{"compound": "reaction HCN* → CH* + N* on Si-terminated ZrSi2(021) (axes c < a < b)", "method": "r²SCAN+rVV10//rev-vdW-DF2", "remark": "the same calculation in rev-vdW-DF2 missed its lab check", "intrinsic activation energy of the surface step, from the adsorbed reactant [eV]": 1.39, "transition-state level on the energy profile, with the gas-phase reactant as zero [eV]": -0.54}
{"compound": "CH3Br* → CH3* + Br* on Al/Sc-terminated Al3Sc(111)", "method": "r²SCAN+rVV10//rev-vdW-DF2", "remark": "the same calculation in rev-vdW-DF2 missed its lab check", "intrinsic activation energy of the surface step, from the adsorbed reactant [eV]": 0.31, "transition-state level on the energy profile, with the gas-phase reactant as zero [eV]": -0.37}
{"compound": "the reaction CH2C* → CH2* + C* on Si-terminated CoSi2(111)", "method": "optB88-vdW//rev-vdW-DF2", "remark": "the same calculation in rev-vdW-DF2 missed its lab check; the surface itself rearranges", "intrinsic activation energy of the surface step, from the adsorbed reactant [eV]": 1.47}
{"compound": "CH2CCHCCH2* → CH2CCHCCH* + H* on Ni/Si-terminated NiSi(111)", "method": "r²SCAN+rVV10//rev-vdW-DF2", "remark": "the same calculation in rev-vdW-DF2 missed its lab check; the surface itself rearranges", "intrinsic activation energy of the surface step, from the adsorbed reactant [eV]": 1.29}
{"compound": "scission of SiH2N(CH3)2* into SiHN(CH3)2* and H* on the (011) face of IrSi terminated by Si (axes b < a < c)", "method": "RPBE//rev-vdW-DF2", "intrinsic activation energy of the surface step, from the adsorbed reactant [eV]": 0.44}
{"compound": "TiF3* ⟶ TiF2* + F* at the Al-terminated (110) facet of γ-phase TiAl", "method": "rev-vdW-DF2", "remark": "this method missed its lab check", "intrinsic activation energy of the surface step, from the adsorbed reactant [eV]": 0.72}
{"compound": "reaction Ti(CH3)(Cp)* → Ti(Cp)* + CH3* on Si-terminated C49-TiSi2(021) (axes a < c < b)", "method": "optB88-vdW//rev-vdW-DF2", "remark": "the same calculation in rev-vdW-DF2 missed its lab check", "intrinsic activation energy of the surface step, from the adsorbed reactant [eV]": 0.32}
{"compound": "the reaction Al(N(CH3)2)3Cl* → Al(N(CH3)2)3* + Cl* on Al-terminated Al3Ta(110)", "method": "rev-vdW-DF2", "remark": "this method missed its lab check", "intrinsic activation energy of the surface step, from the adsorbed reactant [eV]": 0.74}
{"compound": "the reaction AlH(CH3)2Cl* → Al(CH3)2Cl* + H* on Al-terminated θ-CuAl2(001)", "method": "rev-vdW-DF2", "remark": "this method missed its lab check; an adsorbate has partly split", "intrinsic activation energy of the surface step, from the adsorbed reactant [eV]": 0.43}
{"compound": "reaction Ru(C6H6)(chd)* → Ru(chd)* + C6H6* on Ru(0001) precovered with 5.0 O per nm²", "system": "1.59 nm² cell, chd: 1,3-cyclohexadiene", "method": "r²SCAN+rVV10//rev-vdW-DF2", "remark": "the same calculation in rev-vdW-DF2 missed its lab check on clean surfaces' barriers; DFT didn't follow the whole path; the saddle is mainly another motion than the bond's breaking", "intrinsic activation energy of the surface step, from the adsorbed reactant [eV]": 1.22}
{"compound": "the reaction CH2CCH* → CH2* + CHC* on Si-terminated MnP-type RhSi(011) (axes b < a < c)", "method": "r²SCAN+rVV10//rev-vdW-DF2", "remark": "the same calculation in rev-vdW-DF2 missed its lab check", "intrinsic activation energy of the surface step, from the adsorbed reactant [eV]": 1.78}
{"compound": "the reaction Rh(cod)(Cp)* → Rh(cod)* + (Cp)* on Rh(211)", "system": "cod: 1,5-cyclooctadiene", "method": "optB88-vdW//rev-vdW-DF2", "remark": "the same calculation in rev-vdW-DF2 missed its lab check", "intrinsic activation energy of the surface step, from the adsorbed reactant [eV]": 0.18, "transition-state level on the energy profile, with the gas-phase reactant as zero [eV]": -2.89}
{"compound": "SiCl3OC(CH3)(CHC(CH3)(O))* → acac* + SiCl3* on the Si-terminated PtSi(011) surface (b < a < c)", "system": "acac: acetylacetonate", "method": "rev-vdW-DF2", "remark": "this method missed its lab check; a lower, chelated state may have been missed; only an estimate, as no saddle converged", "intrinsic activation energy of the surface step, from the adsorbed reactant [eV]": 1.31}
{"compound": "the reaction Mo(PhEt)* → Mo(cyclo[C(CHCH3)CHCHCHCHCH])* + H* on Mo(111)", "system": "PhEt: ethylbenzene", "method": "rev-vdW-DF2", "remark": "this method missed its lab check", "intrinsic activation energy of the surface step, from the adsorbed reactant [eV]": 0.47}
{"compound": "conversion of an adsorbed C5 ring to adsorbed CCCCC on Ir(111)", "system": "ring-C5: a ring of bare carbon atoms", "method": "rev-vdW-DF2", "remark": "this method missed its lab check", "intrinsic activation energy of the surface step, from the adsorbed reactant [eV]": 0.20}
{"compound": "the reaction iPr-dad* → CH3CH(CH3)NCHCHNC(CH3)CH3* + H* on Al/Co-terminated CoAl(110)", "system": "iPr-dad: 1,4-diisopropyl-1,4-diazabutadiene", "method": "r²SCAN+rVV10//rev-vdW-DF2", "remark": "the same calculation in rev-vdW-DF2 missed its lab check; the slab's lower magnetic state isn't used", "intrinsic activation energy of the surface step, from the adsorbed reactant [eV]": 0.59, "transition-state level on the energy profile, with the gas-phase reactant as zero [eV]": -2.99}
{"compound": "decomposition CH3O* → HCHO* + H* over Ni-terminated δ-Ni2Si(100), indexed with b < a < c", "method": "RPBE//rev-vdW-DF2", "intrinsic activation energy of the surface step, from the adsorbed reactant [eV]": 1.06}
{"compound": "CCHCHCHCHC* dissociation to CHCHCHC* + CHC* on Mo3Si(110)-Si", "method": "RPBE//rev-vdW-DF2", "intrinsic activation energy of the surface step, from the adsorbed reactant [eV]": 1.18}
{"compound": "the reaction Ti(NH3)Br* → Ti(NH3)* + Br* on N/Ti-terminated TiN(100)", "method": "rev-vdW-DF2", "remark": "this method missed its lab check; the top lies below the separated reactants or products", "intrinsic activation energy of the surface step, from the adsorbed reactant [eV]": 0.79}
{"compound": "loss of one H atom from adsorbed AlH3I to the surface, forming AlH2I* and H*, on Al-terminated Al3Ti(110)", "method": "rev-vdW-DF2", "remark": "this method missed its lab check", "intrinsic activation energy of the surface step, from the adsorbed reactant [eV]": 0.11}
{"compound": "MoO2Cl* decomposition to MoO2* + Cl* over Mo/N-terminated β-Mo2N(001)", "method": "RPBE//rev-vdW-DF2", "intrinsic activation energy of the surface step, from the adsorbed reactant [eV]": 0.50}
{"compound": "loss of one Cl atom from adsorbed Al(CH3)ClF to the surface, forming Al(CH3)F* and Cl*, on Al-terminated RuAl(100)", "method": "RPBE//rev-vdW-DF2", "intrinsic activation energy of the surface step, from the adsorbed reactant [eV]": 0.51, "transition-state level on the energy profile, with the gas-phase reactant as zero [eV]": -1.05}
{"compound": "C2H5 ligand loss (Al(Me-amd)(C2H5)* → Al(Me-amd)* + C2H5*) on NiAl(110) with mixed Al/Ni termination", "system": "Me-amd: N,N'-dimethylacetamidinate", "method": "optB88-vdW//rev-vdW-DF2", "remark": "the same calculation in rev-vdW-DF2 missed its lab check", "intrinsic activation energy of the surface step, from the adsorbed reactant [eV]": 0.86}
{"compound": "reaction Ta((CH3)3CN)(N(CH3)2)(NH2)* → Ta((CH3)3CN)(N(CH3)2)(NH)* + H* on N-terminated ε-TaN(10-11)", "method": "RPBE//rev-vdW-DF2", "intrinsic activation energy of the surface step, from the adsorbed reactant [eV]": 0.82}